{"compound": "MgAlSiP₃", "space_group": "Cc", "method": "r2SCAN meta-GGA", "net magnetization [μB/atom]": 0.0}
{"compound": "Co3Cu2Al9", "space_group": "P63/mmc", "method": "r2SCAN meta-GGA", "heat of formation [eV atom⁻¹]": -0.3}
{"compound": "Cu₂Si₂O₅(110) surface", "space_group": "I4/mmm", "method": "r2SCAN+U", "E_vac − E_VBM [eV]": 6.0}
{"compound": "Zn₂BiSb₃", "space_group": "P4₁", "method": "r2SCAN meta-GGA", "net magnetization [μB/atom]": 0.0}
{"compound": "SrFe₃NiP₁₂", "space_group": "R3̄", "method": "r2SCAN meta-GGA", "average volume per atom [Å^3/atom]": 14}
{"compound": "Cu₃PaSe₄", "space_group": "P4̄3m", "method": "HSE06 hybrid DFT", "average volume per atom [Å^3/atom]": 27}
{"compound": "NiPtS₂Br₂", "space_group": "R3̄m", "method": "r2SCAN+rVV10", "remark": "the magnetic order is undecided", "max. atomic moment [μ_B]": 1.52, "volume magnetization μ_0M [T]": 0.18, "E(lowest non-FM order) − E(FM) [meV per magnetic atom]": 0.0}
{"compound": "Sr₂OCl₂(130) surface", "space_group": "Ibam", "method": "r2SCAN meta-GGA", "γ_surf [J/m²]": 0.4}
{"compound": "Sc₂Nb₂AlC₃(0001) surface", "space_group": "P6₃/mmc", "method": "DFT (PBEsol)", "γ_surf [J/m²]": 1.5}
{"compound": "La2Pd15Au2", "space_group": "R-3m", "system": "(0001) surface", "method": "r2SCAN meta-GGA", "γ_surf [J/m²]": 1.4}
{"compound": "NiPtS2", "space_group": "P42/m", "system": "(110) surface, no spin", "method": "r2SCAN meta-GGA", "γ_surf [J/m²]": 1.1}
{"compound": "NiIn₃Se₂", "space_group": "R3̄m", "method": "a learned potential, on a structure that the potential relaxed and DFT didn't", "mean atomic volume of the structure optimised with a machine-learned potential and not with DFT [Å^3/atom]": 23.33, "E_f (MLIP energy and geometry, not DFT-relaxed) [eV atom⁻¹]": -0.306, "MLIP energy above competing phases (MLIP-relaxed structure, no DFT relaxation) [meV/atom]": 204}